Compound  Space group  System  Theory  Remark  Surface energy γ [J m-2]
LiHf6N8  Fm-3m  (100) surface  r2SCAN meta-GGA  -  1.35
ordered Na0.5Li0.5Ca2SbO(101) slab  P4/mmm  -  r²SCAN+rVV10  -  1.08
cubic Li2S(331) slab  -  -  r2SCAN meta-GGA  -  0.53
CsAlS2(001) slab  C2/c  -  r2SCAN meta-GGA  -  0.22
Y2ScIrS6(110) slab  P2_1/c  -  r2SCAN meta-GGA  -  0.88
NdZrCrB6(041) slab  Pbam  -  r2SCAN meta-GGA  -  2.51
BaHfSe3(10-10) slab  P6_3/mmc  -  r²SCAN+U  -  0.41
K2Sr6Cd7Ge39  R3  (2-1-13) surface  r²SCAN+rVV10  may be polar  0.81
AgTe3(211) slab  Im-3m  -  r²SCAN+rVV10  -  0.42
TaNiRuB2(112) slab  Imm2  no spin  r2SCAN meta-GGA  -  2.54
OsV2S6(0001) slab  P6_3/mcm  -  r²SCAN+rVV10  -  0.18
ordered Ge0.75Si0.25S2(101) slab  I-4  -  r²SCAN+rVV10  may be polar  0.58
MgSe2  Pnnm  (101) surface  r2SCAN meta-GGA  -  0.34
ScCuAl4  P4/mmm  (001) surface  r2SCAN meta-GGA  -  1.45
Cu9Zn2Si2(110) slab  I-43m  -  r2SCAN meta-GGA  -  1.32
LaIrSb3  Pbcm  (100) surface  r2SCAN meta-GGA  -  0.95
omeiite (OsAs2)  -  (001) slab  r2SCAN meta-GGA  -  1.74
Rb2In2Sb2I(105) slab  I4/mmm  -  DFT (PBEsol)  -  0.19
Ba4ZnGaN4(001) slab  Cmmm  -  r²SCAN+rVV10  -  0.54
ordered NaIn0.5Al0.5Ge2(021) slab  Cc  -  r²SCAN+rVV10  -  0.77
wurtzite LiCl(11-20) slab  -  -  r2SCAN meta-GGA  -  0.26
Li2Zr3Pt2AuIn3  I-4m2  (103) surface  r2SCAN meta-GGA  -  1.49
Ca2(O2)F2  P21/m  (100) surface  r²SCAN+rVV10  -  0.78
ErGa3(221) slab  Pm-3m  -  r2SCAN meta-GGA  -  0.97